{"formula": "SiHOCH(CH2N(CH3)2)(CH3) adsorbed on Ni/Si-terminated NiSi(010) (axes b < a < c)", "xc": "rev-vdW-DF2", "d_Si–H of the adsorbed species [Å]": 1.50}
{"formula": "H:In0.5Ga0.5P(001)-2×2", "case": "reaction InCH3(g) + H* → InH(CH3)* (insertion in a surface bond) at a surface P atom, 1 H/dimer, cell area 1.28 nm²", "xc": "r²SCAN+rVV10", "remark": "one random arrangement of the alloy", "interatomic distance of the newly created In-P bond in the reaction product [Å]": 2.62, "interatomic distance of the newly created In-H bond in the reaction product [Å]": 1.71}